Formula; System; Functional; Remark; Reacting O-Si distance at the transition state [Å]; Reacting C-N distance at the transition state [Å]; Reacting Si-N distance at the transition state [Å]
amorphous Si3N4 with surface densities of 4.3 NH2 and 4.3 NH per nm²; "reaction Ru(dmbd)(CO)3 → RuC9H10O3(NH2)* (in which the surface's Si-N bond parts, with what it took from the surface in brackets; Ru(dmbd)(CO)3 = tricarbonyl(2,3-dimethylbutadiene)ruthenium) at a full inhibitor layer of butanal (bound by butanal → C4H8O*; 0.9 per nm²), slab cell with a surface area of 1.16 nm²"; r2SCAN+rVV10; "one patch of a glass that a learned potential made; the slab has a lower form"; 1.74; 1.31; 2.30